Relaxed structures from a DFT study of Ru(CO)4 adsorbed on Al-terminated RuAl(100) precovered with 7.4 CO per nm²

They can include metastable forms and reference structures, such as a clean host or a free molecule. Learned potentials proposed many of the starting structures, and made any amorphous part.

A slab (Al48C12O12Ru37), relaxed in rev-vdW-DF2 with the first 48 atoms held:
109
Lattice="10.7907 0 0 -4.1503 9.9606 0 0 0 27.5" pbc="T T F"
Al 0 0 6
Al 4.15 0.83 6
Al 8.3 1.66 6
Al 1.66 2.49 6
Al 5.81 3.32 6
Al -0.83 4.15 6
Al 3.32 4.98 6
Al 7.471 5.81 6
Al 0.83 6.64 6
Al 4.98 7.471 6
Al -1.66 8.3 6
Al 2.49 9.131 6
Ru 2.075 0.415 7.496
Ru 6.225 1.245 7.496
Ru -0.415 2.075 7.496
Ru 3.735 2.905 7.496
Ru 7.886 3.735 7.496
Ru 1.245 4.565 7.496
Ru 5.395 5.395 7.496
Ru -1.245 6.225 7.496
Ru 2.905 7.056 7.496
Ru 7.055 7.886 7.496
Ru 0.415 8.716 7.496
Ru 4.565 9.546 7.496
Al 0 0 8.993
Al 4.15 0.83 8.993
Al 8.3 1.66 8.993
Al 1.66 2.49 8.993
Al 5.81 3.32 8.993
Al -0.83 4.15 8.993
Al 3.32 4.98 8.993
Al 7.471 5.81 8.993
Al 0.83 6.64 8.993
Al 4.98 7.471 8.993
Al -1.66 8.3 8.993
Al 2.49 9.131 8.993
Ru 2.075 0.415 10.489
Ru 6.225 1.245 10.489
Ru -0.415 2.075 10.489
Ru 3.735 2.905 10.489
Ru 7.886 3.735 10.489
Ru 1.245 4.565 10.489
Ru 5.395 5.395 10.489
Ru -1.245 6.225 10.489
Ru 2.905 7.056 10.489
Ru 7.055 7.886 10.489
Ru 0.415 8.716 10.489
Ru 4.565 9.546 10.489
Al -0.004 0.007 11.982
Al 4.147 0.836 11.978
Al 8.303 1.654 11.978
Al 1.664 2.482 11.981
Al 5.802 3.32 11.978
Al -0.828 4.158 11.99
Al 3.328 4.98 11.982
Al 7.475 5.813 11.986
Al 0.825 6.638 11.986
Al 4.973 7.471 11.982
Al -1.663 8.293 11.991
Al 2.499 9.131 11.978
Ru 2.072 0.404 13.517
Ru 6.225 1.246 13.501
Ru -0.412 2.086 13.513
Ru 3.734 2.898 13.518
Ru 7.879 3.729 13.482
Ru 1.262 4.561 13.49
Ru 5.394 5.393 13.517
Ru -1.245 6.226 13.539
Ru 2.907 7.058 13.517
Ru 7.037 7.889 13.492
Ru 0.423 8.724 13.483
Ru 4.566 9.552 13.518
Al 4.15 0.817 14.853
Al 8.302 1.674 14.851
Al 1.656 2.495 14.86
Al 5.82 3.317 14.857
Al -0.832 4.174 14.883
Al 3.319 4.979 14.867
Al 7.449 5.803 14.881
Al 0.854 6.648 14.877
Al 4.981 7.471 14.868
Al -1.657 8.28 14.882
Al 2.481 9.135 14.858
Al -4.147 9.957 14.86
Ru -1.238 6.235 16.74
C 8.544 1.804 16.846
C 3.936 0.741 16.854
C 1.507 2.536 16.872
C 5.855 3.065 16.864
C 3.426 4.855 16.888
C 4.825 7.535 16.889
C 2.474 9.419 16.862
C -4.068 9.865 16.873
C 7.567 5.802 16.991
C 0.748 6.671 16.984
O 6.843 5.637 17.912
O 1.474 6.854 17.899
O 3.86 0.735 18
O 8.637 1.844 17.991
O 1.47 2.546 18.02
O 5.863 2.885 17.998
O 3.499 4.746 18.027
C -0.917 4.856 18.026
O 4.723 7.613 18.028
C -1.558 7.654 17.979
O 2.482 9.618 17.993
O -4.068 9.831 18.022
O -1.723 8.354 18.882
O -0.746 4.188 18.95

A slab (Al48C12O12Ru37), relaxed in rev-vdW-DF2 with the first 48 atoms held:
109
Lattice="10.7907 0 0 -4.1503 9.9606 0 0 0 27.5" pbc="T T F"
Al 0 0 6
Al 4.15 0.83 6
Al 8.3 1.66 6
Al 1.66 2.49 6
Al 5.81 3.32 6
Al -0.83 4.15 6
Al 3.32 4.98 6
Al 7.471 5.81 6
Al 0.83 6.64 6
Al 4.98 7.471 6
Al -1.66 8.3 6
Al 2.49 9.131 6
Ru 2.075 0.415 7.496
Ru 6.225 1.245 7.496
Ru -0.415 2.075 7.496
Ru 3.735 2.905 7.496
Ru 7.886 3.735 7.496
Ru 1.245 4.565 7.496
Ru 5.395 5.395 7.496
Ru -1.245 6.225 7.496
Ru 2.905 7.056 7.496
Ru 7.055 7.886 7.496
Ru 0.415 8.716 7.496
Ru 4.565 9.546 7.496
Al 0 0 8.993
Al 4.15 0.83 8.993
Al 8.3 1.66 8.993
Al 1.66 2.49 8.993
Al 5.81 3.32 8.993
Al -0.83 4.15 8.993
Al 3.32 4.98 8.993
Al 7.471 5.81 8.993
Al 0.83 6.64 8.993
Al 4.98 7.471 8.993
Al -1.66 8.3 8.993
Al 2.49 9.131 8.993
Ru 2.075 0.415 10.489
Ru 6.225 1.245 10.489
Ru -0.415 2.075 10.489
Ru 3.735 2.905 10.489
Ru 7.886 3.735 10.489
Ru 1.245 4.565 10.489
Ru 5.395 5.395 10.489
Ru -1.245 6.225 10.489
Ru 2.905 7.056 10.489
Ru 7.055 7.886 10.489
Ru 0.415 8.716 10.489
Ru 4.565 9.546 10.489
Al -0.004 0.008 11.981
Al 4.148 0.836 11.978
Al 8.303 1.654 11.978
Al 1.664 2.483 11.981
Al 5.802 3.32 11.978
Al -0.828 4.158 11.99
Al 3.328 4.981 11.982
Al 7.475 5.813 11.986
Al 0.826 6.638 11.986
Al 4.973 7.47 11.982
Al -1.662 8.293 11.99
Al 2.499 9.131 11.978
Ru 2.072 0.404 13.514
Ru 6.225 1.245 13.501
Ru -0.412 2.086 13.515
Ru 3.735 2.899 13.518
Ru 7.878 3.727 13.483
Ru 1.262 4.561 13.491
Ru 5.394 5.393 13.517
Ru -1.245 6.225 13.539
Ru 2.906 7.058 13.517
Ru 7.038 7.89 13.49
Ru 0.422 8.723 13.483
Ru 4.566 9.552 13.518
Al 4.149 0.817 14.852
Al 8.302 1.673 14.853
Al 1.657 2.494 14.859
Al 5.819 3.316 14.858
Al -0.834 4.172 14.882
Al 3.319 4.98 14.867
Al 7.447 5.804 14.879
Al 0.853 6.647 14.879
Al 4.982 7.471 14.866
Al -1.657 8.279 14.882
Al 2.481 9.135 14.858
Al -4.147 9.957 14.859
Ru -1.246 6.225 16.74
C 3.911 0.741 16.85
C 8.537 1.743 16.851
C 1.524 2.572 16.869
C 5.862 3.05 16.862
C 3.462 4.876 16.887
C 4.842 7.579 16.887
C 2.436 9.398 16.862
C -4.007 9.88 16.869
C 7.555 5.808 16.988
C 0.745 6.641 16.987
O 6.827 5.647 17.905
O 1.472 6.801 17.906
O 3.823 0.734 17.996
O 8.624 1.745 17.997
O 1.496 2.602 18.018
O 5.872 2.864 17.995
C -0.95 4.817 17.998
O 3.556 4.775 18.025
C -1.539 7.628 18.005
O 4.749 7.682 18.025
O 2.425 9.582 17.995
O -3.975 9.851 18.017
O -0.805 4.126 18.911
O -1.682 8.315 18.92

A slab (Al48C12O12Ru37), relaxed in rev-vdW-DF2 with the first 48 atoms held:
109
Lattice="10.7907 0 0 -4.1503 9.9606 0 0 0 27.5" pbc="T T F"
Al 0 0 6
Al 4.15 0.83 6
Al 8.3 1.66 6
Al 1.66 2.49 6
Al 5.81 3.32 6
Al -0.83 4.15 6
Al 3.32 4.98 6
Al 7.471 5.81 6
Al 0.83 6.64 6
Al 4.98 7.471 6
Al -1.66 8.3 6
Al 2.49 9.131 6
Ru 2.075 0.415 7.496
Ru 6.225 1.245 7.496
Ru -0.415 2.075 7.496
Ru 3.735 2.905 7.496
Ru 7.886 3.735 7.496
Ru 1.245 4.565 7.496
Ru 5.395 5.395 7.496
Ru -1.245 6.225 7.496
Ru 2.905 7.056 7.496
Ru 7.055 7.886 7.496
Ru 0.415 8.716 7.496
Ru 4.565 9.546 7.496
Al 0 0 8.993
Al 4.15 0.83 8.993
Al 8.3 1.66 8.993
Al 1.66 2.49 8.993
Al 5.81 3.32 8.993
Al -0.83 4.15 8.993
Al 3.32 4.98 8.993
Al 7.471 5.81 8.993
Al 0.83 6.64 8.993
Al 4.98 7.471 8.993
Al -1.66 8.3 8.993
Al 2.49 9.131 8.993
Ru 2.075 0.415 10.489
Ru 6.225 1.245 10.489
Ru -0.415 2.075 10.489
Ru 3.735 2.905 10.489
Ru 7.886 3.735 10.489
Ru 1.245 4.565 10.489
Ru 5.395 5.395 10.489
Ru -1.245 6.225 10.489
Ru 2.905 7.056 10.489
Ru 7.055 7.886 10.489
Ru 0.415 8.716 10.489
Ru 4.565 9.546 10.489
Al -0.004 0.007 11.982
Al 4.147 0.836 11.978
Al 8.303 1.654 11.978
Al 1.664 2.482 11.982
Al 5.801 3.32 11.978
Al -0.828 4.158 11.99
Al 3.328 4.98 11.982
Al 7.475 5.813 11.986
Al 0.826 6.638 11.986
Al 4.972 7.471 11.982
Al -1.663 8.293 11.991
Al 2.499 9.131 11.978
Ru 2.072 0.404 13.516
Ru 6.225 1.245 13.501
Ru -0.412 2.086 13.515
Ru 3.734 2.898 13.518
Ru 7.878 3.728 13.482
Ru 1.262 4.561 13.491
Ru 5.394 5.393 13.517
Ru -1.245 6.226 13.539
Ru 2.906 7.058 13.517
Ru 7.037 7.889 13.492
Ru 0.422 8.723 13.482
Ru 4.566 9.552 13.518
Al 4.149 0.816 14.852
Al 8.301 1.674 14.852
Al 1.656 2.494 14.86
Al 5.819 3.316 14.858
Al -0.833 4.173 14.883
Al 3.319 4.979 14.867
Al 7.448 5.802 14.879
Al 0.853 6.648 14.878
Al 4.981 7.471 14.867
Al -1.658 8.278 14.882
Al 2.481 9.135 14.858
Al -4.147 9.957 14.86
Ru -1.244 6.229 16.739
C 8.527 1.801 16.849
C 3.931 0.705 16.851
C 1.538 2.543 16.874
C 5.83 3.05 16.864
C 3.432 4.88 16.889
C 4.847 7.545 16.889
C 2.478 9.411 16.863
C -4.061 9.888 16.874
C 7.563 5.781 16.987
C 0.739 6.677 16.987
O 6.842 5.6 17.907
O 1.461 6.863 17.905
O 3.853 0.678 17.997
O 8.61 1.836 17.994
O 1.518 2.556 18.022
O 5.824 2.861 17.996
C -0.911 4.839 18.009
O 3.507 4.785 18.029
C -1.581 7.633 17.991
O 4.758 7.628 18.029
O 2.488 9.606 17.994
O -4.058 9.866 18.023
O -0.732 4.162 18.926
O -1.763 8.321 18.899

A slab (Al48C12O12Ru37), relaxed in rev-vdW-DF2 with the first 48 atoms held:
109
Lattice="10.7907 0 0 -4.1503 9.9606 0 0 0 27.5" pbc="T T F"
Al 0 0 6
Al 4.15 0.83 6
Al 8.3 1.66 6
Al 1.66 2.49 6
Al 5.81 3.32 6
Al -0.83 4.15 6
Al 3.32 4.98 6
Al 7.471 5.81 6
Al 0.83 6.64 6
Al 4.98 7.471 6
Al -1.66 8.3 6
Al 2.49 9.131 6
Ru 2.075 0.415 7.496
Ru 6.225 1.245 7.496
Ru -0.415 2.075 7.496
Ru 3.735 2.905 7.496
Ru 7.886 3.735 7.496
Ru 1.245 4.565 7.496
Ru 5.395 5.395 7.496
Ru -1.245 6.225 7.496
Ru 2.905 7.056 7.496
Ru 7.055 7.886 7.496
Ru 0.415 8.716 7.496
Ru 4.565 9.546 7.496
Al 0 0 8.993
Al 4.15 0.83 8.993
Al 8.3 1.66 8.993
Al 1.66 2.49 8.993
Al 5.81 3.32 8.993
Al -0.83 4.15 8.993
Al 3.32 4.98 8.993
Al 7.471 5.81 8.993
Al 0.83 6.64 8.993
Al 4.98 7.471 8.993
Al -1.66 8.3 8.993
Al 2.49 9.131 8.993
Ru 2.075 0.415 10.489
Ru 6.225 1.245 10.489
Ru -0.415 2.075 10.489
Ru 3.735 2.905 10.489
Ru 7.886 3.735 10.489
Ru 1.245 4.565 10.489
Ru 5.395 5.395 10.489
Ru -1.245 6.225 10.489
Ru 2.905 7.056 10.489
Ru 7.055 7.886 10.489
Ru 0.415 8.716 10.489
Ru 4.565 9.546 10.489
Al 0 0.034 11.975
Al 4.155 0.821 11.959
Al 8.303 1.679 11.997
Al 1.612 2.471 11.959
Al 5.829 3.323 11.974
Al -0.843 4.152 12.008
Al 3.34 4.999 11.96
Al 7.489 5.793 12.002
Al 0.821 6.641 11.984
Al 4.979 7.456 11.959
Al -1.653 8.291 11.986
Al 2.498 9.127 11.964
Ru 3.661 2.887 13.417
Ru 2.078 0.422 13.521
Ru 6.236 1.238 13.505
Ru 1.286 4.559 13.467
Ru 5.418 5.399 13.51
Ru 2.926 7.05 13.503
Ru 7.045 7.918 13.452
Ru 0.433 8.734 13.471
Ru 4.576 9.518 13.473
Ru -0.442 2.101 13.567
Ru -1.247 6.21 13.555
Ru 7.866 3.734 13.934
Al 5.553 3.26 14.741
Al 4.148 0.819 14.847
Al 3.324 4.982 14.848
Al 0.883 6.661 14.846
Al 2.487 9.112 14.84
Al -4.129 9.945 14.85
Al 8.349 1.449 14.914
Al 1.647 2.49 14.867
Al 4.984 7.477 14.857
Al -1.62 8.304 14.856
Al -0.653 4.236 14.959
Al 7.434 6.049 14.955
C 7.551 3.669 15.749
Ru -1.082 6.322 16.738
C 4.239 1.256 16.818
C 3.81 4.705 16.804
C 2.227 9.177 16.833
C -3.849 9.809 16.843
C 8.483 1.251 16.944
C 1.575 2.643 16.878
O 7.207 3.554 16.89
C 4.786 7.671 16.866
C 7.641 6.23 17.039
C 0.914 6.397 16.972
O 1.724 6.286 17.824
O 4.357 1.505 17.935
O 4.161 4.527 17.883
C -1.053 4.821 17.93
C -1.128 7.859 17.883
O 1.545 2.722 18.024
O 6.975 6.281 18.012
O 4.636 7.81 17.993
O 2.086 9.223 17.973
O -3.719 9.74 17.983
O 8.578 1.063 18.07
O -1.059 8.698 18.674
O -1.071 4.014 18.756

A slab (Al48C12O12Ru37), relaxed in rev-vdW-DF2 with the first 48 atoms held:
109
Lattice="10.7907 0 0 -4.1503 9.9606 0 0 0 27.5" pbc="T T F"
Al 0 0 6
Al 4.15 0.83 6
Al 8.3 1.66 6
Al 1.66 2.49 6
Al 5.81 3.32 6
Al -0.83 4.15 6
Al 3.32 4.98 6
Al 7.471 5.81 6
Al 0.83 6.64 6
Al 4.98 7.471 6
Al -1.66 8.3 6
Al 2.49 9.131 6
Ru 2.075 0.415 7.496
Ru 6.225 1.245 7.496
Ru -0.415 2.075 7.496
Ru 3.735 2.905 7.496
Ru 7.886 3.735 7.496
Ru 1.245 4.565 7.496
Ru 5.395 5.395 7.496
Ru -1.245 6.225 7.496
Ru 2.905 7.056 7.496
Ru 7.055 7.886 7.496
Ru 0.415 8.716 7.496
Ru 4.565 9.546 7.496
Al 0 0 8.993
Al 4.15 0.83 8.993
Al 8.3 1.66 8.993
Al 1.66 2.49 8.993
Al 5.81 3.32 8.993
Al -0.83 4.15 8.993
Al 3.32 4.98 8.993
Al 7.471 5.81 8.993
Al 0.83 6.64 8.993
Al 4.98 7.471 8.993
Al -1.66 8.3 8.993
Al 2.49 9.131 8.993
Ru 2.075 0.415 10.489
Ru 6.225 1.245 10.489
Ru -0.415 2.075 10.489
Ru 3.735 2.905 10.489
Ru 7.886 3.735 10.489
Ru 1.245 4.565 10.489
Ru 5.395 5.395 10.489
Ru -1.245 6.225 10.489
Ru 2.905 7.056 10.489
Ru 7.055 7.886 10.489
Ru 0.415 8.716 10.489
Ru 4.565 9.546 10.489
Al 0.006 0.006 11.985
Al 4.15 0.836 11.987
Al 8.3 1.661 11.99
Al 1.664 2.483 11.989
Al 5.809 3.306 11.989
Al -0.846 4.147 11.98
Al 3.32 4.974 11.982
Al 7.484 5.81 11.973
Al 0.826 6.651 11.978
Al 4.976 7.48 11.972
Al -1.658 8.297 11.982
Al 2.491 9.134 11.98
Ru 2.09 0.402 13.519
Ru 6.217 1.227 13.527
Ru -0.403 2.086 13.528
Ru 3.734 2.898 13.513
Ru 7.868 3.73 13.522
Ru 1.226 4.575 13.473
Ru 5.412 5.403 13.463
Ru -1.246 6.222 13.515
Ru 2.905 7.065 13.511
Ru 7.052 7.88 13.495
Ru 0.414 8.725 13.508
Ru 4.573 9.55 13.507
Al 3.316 5.028 14.827
Al 4.982 7.469 14.843
Al 0.011 0.003 14.853
Al 4.146 0.826 14.948
Al 8.293 1.662 14.861
Al 1.681 2.494 14.889
Al 5.777 3.319 14.896
Al -0.836 4.152 14.862
Al 7.469 5.808 14.855
Al 0.833 6.648 14.852
Al -1.67 8.293 14.863
Al 2.502 9.126 14.873
Ru 3.654 3.186 16.573
C 7.472 5.418 16.833
C 5.222 7.343 16.84
C -2.019 8.131 16.842
C 10.636 0.028 16.86
C 4.204 0.293 16.9
C 8.325 1.847 16.87
C -0.587 4.151 16.864
C 0.693 6.844 16.859
C 2.787 9.097 16.875
C 3.283 4.855 17.362
C 2.283 2.349 17.599
C 5.143 2.897 17.733
O 8.395 1.907 18.014
O -0.456 4.157 18.005
O 7.464 5.232 17.968
O 0.55 6.971 17.99
O 5.393 7.312 17.975
O -2.184 8.04 17.977
O 2.935 9.091 18.015
O 0.095 9.929 18.009
O 6.356 9.94 17.999
O 3.06 5.708 18.125
O 1.588 1.952 18.441
O 5.859 2.747 18.632
